First-principles data

4H-silicon carbide [No. 186], substitutional palladium on the silicon site, 4H polytype, charge 0, spin 1, on the hexagonal site of Si, about Cs symmetry, nucleus: C with 4 Si at 1.88 to 1.89 Å, 4.76 Å from the atom with the most spin, mean of 3 alike
functional: HSE06 hybrid DFT
remark: the ground state is unsure
carbon-13 contact hyperfine coupling: 7.35 MHz
¹³C anisotropic hyperfine parameter b (A∥ = a + 2b): 1.43 MHz
N↑ − N↓ in the atom's Voronoi cell: 0.026 electrons
N_s↑ − N_s↓ in the atom's PAW sphere: 0.002 electrons
p-orbital spin population in the atom's PAW sphere: 0.014 electrons